crystal; space group; system; method; remark; Seebeck coefficient (1e+18 cm⁻³ doping, 600 K) [μV K⁻¹]; Seebeck coefficient (1e+19 cm⁻³ doping, 600 K) [μV K⁻¹]; Seebeck coefficient (1e+20 cm⁻³ doping, 600 K) [μV K⁻¹]; Seebeck coefficient (1e+21 cm⁻³ doping, 600 K) [μV K⁻¹]
Ba7Pd(BO3)6; R-3; holes; r2SCAN + SOC; The holes are so heavy that they may hop rather than move in bands, which the calculation assumes; 792; 594; 395; 195